First-principles data

Calculations on trigonal barium scandium sulfide BaSc₂S₃ (P3̄m1) with optB88-vdW yield a DOS within ~0.4 eV of EF of 0.479 states/eV per atom.
With DFT (PBEsol), we obtain for rhombohedral magnesium selenide MgSe₂ (R3̄m) a DOS within ~0.4 eV of EF of 0.158 states/eV per atom.
Calculations on a Fe dopant on a Cu site in tetragonal Hf-Co-Cu compound Hf₃Co₂Cu (P4/mmm) (1-in-4 replacement) with r²SCAN+rVV10 yield a DOS within ~0.4 eV of EF of 0.556 states/eV per atom, a spin polarization near the Fermi level of 25.11 %, a net spin magnetization integrated over the cell of 6.875 Bohr magnetons and a largest on-site spin moment of 1.528 Bohr magnetons.
With hybrid DFT (HSE06), we obtain for an Al dopant on a Mg site in tetragonal Mg-Ti-Ta compound MgTiTa (P4/nmm) (12.5% Al doping) a DOS within ~0.4 eV of EF of 0.636 states/eV per atom.